Simulation summary

According to PBE+D3(BJ), Janus SnSSe (P3m1) has a lattice constant a of 3.755 Å, a lattice constant c of 5.910 Å, a density of 5.287 g/cm³, a mean distance to the nearest neighbour of 2.643 Å, a shortest distance from Sn to its first shell of neighbours of 2.615 Å and a longest distance from Sn to its first shell of neighbours of 2.699 Å.
At the GGA-PBE level, a sheet of TaWS4 (on the lattice of TaWSe4) shows a density of states within about 0.2 eV of the Fermi level of 0.369 states/eV per atom.
According to GGA-PBE, CdCoO2 (P4/mmm) (remark: not the ground state) has a formation energy of -0.61 eV/atom.
At the MACE-MPA-0 (machine-learned potential) level, tetragonal TaNbSe5 (I4mm) shows a formation energy of -0.27 eV/atom.
According to GGA-PBEsol, GeSn2N4 (Pm) has a volume of 14.8 Å³/atom.
According to PBE+D3, α-sodium aluminate (+1.2% biaxial strain in the (0001) plane) has a mean electron effective mass of 0.38 m_e.
According to MACE-MPA-0 (machine-learned potential), monoclinic Co4IrSi10 (C2/m) has a lowest optical phonon at the zone centre (negative if imaginary) of 79.78 cm⁻¹.
At the PET-OMat-S (machine-learned potential) level, AlB2-type zirconium diboride (remark: without LO-TO splitting) shows a highest zone-center phonon frequency of 748 cm-1.
According to GGA-PBEsol, NiIr (Pm-3m) (at 1.5 GPa) has a volume of 12.2 Å³/atom.
At the GFN1-xTB (tight binding) level, Ge2SiC (Cm) (+1.5% uniaxial strain along [001]) shows a volume of 17.4 Å³/atom.
At the DFT-LDA level, rock-salt cesium chloride shows a mean electronic relative permittivity of 2.638, a long-wavelength refractive index (mean over directions) of 1.624 and a birefringence (extraordinary less ordinary index) of 0.000. In the lab, it shows a refractive index of 1.534 (rock-salt, at 589 nm, high-temperature phase). In the lab, CsCl (phase not stated) shows an electronic permittivity of 2.6 (from n squared).
According to GGA-PBE, tetragonal Cd5SeTe4 (I4/mmm) has a density of states within about 0.2 eV of the Fermi level of 0.405 states/eV per atom.
At the GGA-PBEsol level, CaSrTi2O6 (P4/mmm) shows a computed band gap of 1.87 eV.
According to r²SCAN, monoclinic Mg2CdZn5O8 (Cm) (-1% biaxial strain in the (001) plane) has a lattice constant a of 21.61 Å, a lattice constant b of 3.254 Å, a lattice constant c of 5.769 Å, a density of 5.213 g/cm³, a mean distance to the nearest neighbour of 1.977 Å and a shortest distance from O to its first shell of neighbours of 1.928 Å.
According to GGA-PBEsol, orthorhombic BaSrZr2O6 (Cmmm) (remark: doubtful: it includes the strain energy of another functional's geometry) has a formation energy of -3.39 eV/atom.
At the rev-vdW-DF2 level, rhombohedral Mn2BiBr (R3m) shows a volume of 22.5 Å³/atom.